{"compound": "full-Heusler MnPd₂Sn", "method": "AM05", "remark": "doubtful: it includes the strain energy of another functional's geometry", "ΔE_f [eV atom⁻¹]": -0.35}
{"compound": "intermetallic Co₄Ga", "space_group": "I4/m", "method": "DFT-r2SCAN", "remark": "doubtful", "ΔE_f [eV atom⁻¹]": -0.06}
{"compound": "zirconium niobium gallium carbide (ZrNbGaC)", "space_group": "P3m1", "method": "r²SCAN+rVV10", "ΔE_f [eV atom⁻¹]": -0.76}
{"compound": "intermetallic Sc₃IrZn₂", "space_group": "I4/mmm", "system": "ordered, space group I4/mmm, 67% unlike pairs", "method": "MS1", "remark": "doubtful: it includes the strain energy of another functional's geometry", "ΔE_f [eV atom⁻¹]": -0.63}
{"compound": "CoAu4Mg3", "space_group": "I4/mmm", "method": "DFT (LDA)", "remark": "doubtful: it includes the strain energy of another functional's geometry", "ΔE_f [eV atom⁻¹]": -0.36}
{"compound": "Rb2TiWN4", "space_group": "I-4", "method": "r²SCAN+SOC", "ΔE_f [eV atom⁻¹]": -0.98}
{"compound": "Cs₄CuO₂RbSe", "space_group": "P4/mmm", "method": "DFT-r2SCAN", "ΔE_f [eV atom⁻¹]": -1.20}
{"compound": "ordered ZrIrIn₀.₅Al₀.₅", "space_group": "P-6m2", "method": "DFT-PBEsol", "ΔE_f [eV atom⁻¹]": -0.64}
{"compound": "GePd₂S₆", "space_group": "C2/m", "method": "RPA@r²SCAN", "ΔE_f [eV atom⁻¹]": -0.34}
{"compound": "thallium zinc tin selenide (Tl₂ZnSnSe₄)", "space_group": "I-42m", "method": "DFT-HSE06", "ΔE_f [eV atom⁻¹]": -0.55}
{"compound": "MoSe₂Te₂Zr", "space_group": "P-3m1", "method": "DFT-HSE06", "remark": "doubtful: it includes the strain energy of another functional's geometry", "ΔE_f [eV atom⁻¹]": -0.59}
{"compound": "TaPt2Al2Ge", "space_group": "I4/mmm", "method": "DFT (LDA)", "remark": "doubtful: it includes the strain energy of another functional's geometry", "ΔE_f [eV atom⁻¹]": -0.54}
{"compound": "intermetallic HfPd₄Al₃", "space_group": "R-3m", "method": "LAK", "ΔE_f [eV atom⁻¹]": -0.71}
{"compound": "As₂BiCsMg₃Zn", "space_group": "Pmm2", "method": "PBEsol+D3(BJ)", "remark": "doubtful: it includes the strain energy of another functional's geometry", "ΔE_f [eV atom⁻¹]": -0.40}
{"compound": "niobium sulfide (NbS₂)", "space_group": "R3m", "method": "DFT (LDA)", "remark": "doubtful: it includes the strain energy of another functional's geometry", "ΔE_f [eV atom⁻¹]": -1.34, "experiment": "NbS2 (phase not stated): formation enthalpy = -356 kJ/mol (298.15 K)"}
{"compound": "GeSe₃Sn₂", "space_group": "C2/m", "system": "ordered C2/m structure", "method": "vdW-DF-cx", "remark": "doubtful: it includes the strain energy of another functional's geometry", "ΔE_f [eV atom⁻¹]": -0.42}